r²SCAN with a full core hole gives an O atom (neighbours Zn at 1.85 Å (which has 3 O), Ga at 1.92 Å (4 O), Zn at 2.14 Å (4 O), In at 2.41 Å (6 O); 1.92 Å from the defect) at an O vacancy (charge +2; the missing O was bonded to 1 Ga and 2 Zn; nearest metals Zn at 2.0 Å, Zn at 2.0 Å, Ga at 2.6 Å, Ga at 2.9 Å and In at 3.7 Å) in amorphous InGaZnO4 (remark: such values missed their lab check; a learned potential made the glass; includes a lasting rearrangement of the glass) an O K-edge XAS onset shift vs. the same atom in the defect-free structure of 0.36 eV and a shift of the intensity-weighted mean energy of the O K-edge absorption vs. the same atom with the defect absent of -0.15 eV.